Calculated properties

formula & space group & system & functional & remark & result \\
\hline
Ni4FeNd & P-6m2 & uniaxial strain ε = -2.4% along [0001] & MACE-MPA-0 (machine-learned potential) & - & strain energy E$_s$ 5.128 meV/atom; stress along the uniaxial loading direction (positive for tension) -4.743 GPa \\
As3InS3Se3 & R3m & - & DFT-LDA & doubtful: the gap is so narrow that the bands may be inverted & electron band mass 0.21 m₀ \\
2H-SiC & P63mc & +2.4% biaxial strain in the (10-10) plane & DFT (PBEsol) & - & wavenumber of the lowest-lying optical phonon at the Brillouin zone centre (negative if imaginary) 252.2 cm^-1 \\
PbSi$_2$Ge$_3$ & P3m1, #156 & - & r2SCAN meta-GGA & doubtful: it includes the strain energy of another functional's geometry & E$_f$ 0.2 eV/atom \\
In$_2$BAlN$_4$ & I-4, #82 & +1% biaxial strain in the (001) plane & HSE06 hybrid DFT & - & theoretical E$_g$ 2.5 eV \\
Sb$_4$S$_3$Te$_3$ & - & atomically thin sheet, +0.5% biaxial strain in its plane & DFT (PBE) & doubtful & valence band maximum below the vacuum level 5.9 eV \\
MoSSe & P3m1, #156 & - & HSE06@PBE & - & theoretical minimum direct band gap 1.350 eV \\
rock-salt BaS & Fm-3m & - & DFT (PBE) & - & Voigt–Reuss–Hill shear modulus 24.44 GPa; Young's modulus (Voigt–Reuss–Hill average) 61.38 GPa; C$_{11}$ 90.31 GPa; C$_{12}$ 17.72 GPa; C$_{44}$ 18.66 GPa \\
GeSi$_2$O$_6$ & C2, #5 & +2.4% uniaxial strain along [100] & PW91 & - & electron band mass 0.54 m₀ \\
Ti$_2$Zr$_2$CN$_3$ & R-3m, #166 & - & DFT (PBEsol) & - & cell volume per atom 11 Å³ per atom \\
Sn$_2$In$_2$Cu & C2/c, #15 & -1.5% uniaxial strain along [010] & DFT (PBEsol) & - & longest Sn bond length in the first coordination shell 3.245 Å \\
InAlPAs & R3m & - & DFT (PBEsol) & - & calculated density 4.266 g/cm³; nearest-neighbor distance averaged over all atoms 2.431 Å; a-axis lattice constant 4.090 Å; lattice constant c 19.97 Å; average As-site bond length (4 nearest neighbors) 2.522 Å \\
TaNbLi$_2$O$_6$ & R-3, #148 & - & SevenNet-l3i5 (machine-learned potential) & without LO-TO splitting & top zone-centre optical mode 863 cm^-1 \\
VHfO$_4$ & Pmn2$_1$, #31 & - & DFT (PBEsol) & - & calculated density 6.599 g/cm³; nearest-neighbor distance averaged over all atoms 1.902 Å; a-axis lattice constant 3.869 Å; cell parameter along the b axis 3.849 Å; lattice constant c 9.917 Å; smallest separation between any vanadium atom and another atom 1.784 Å \\
barium metatitanate (BaTiO$_3$) & Amm2, #38 & -0.5% biaxial strain in the (001) plane & DFT (PBE) & - & strain energy E$_s$ 0.752 meV/atom; avg. in-plane stress (+ = tension) -1.542 GPa \\
Ru2RhPt & P3m1 & -3.6% uniaxial strain along [1-100] & SevenNet-0 (machine-learned potential) & - & strain energy E$_s$ 8.591 meV/atom; stress along the uniaxial loading direction (positive for tension) -4.923 GPa \\